Q: What does HSE06+D3 give for Hf2Au (space group I4/mmm)?
A: The a is 3.187 angstrom and the unit cell dimension c is 11.591 angstrom.
Experiment gives it a = 3.231, c = 11.606 Å (C11b).

Q: What does DFT-PBEsol give for K2Mn(SO4)2·2H2O (space group P-1)?
A: The a is 6.512 angstrom, the unit-cell edge length b is 7.390 angstrom, the unit cell dimension c is 10.684 angstrom, the unit cell angle ∠(b, c) is 72.41 deg, the lattice angle β is 74.12 deg and the interaxial angle gamma is 69.02 deg.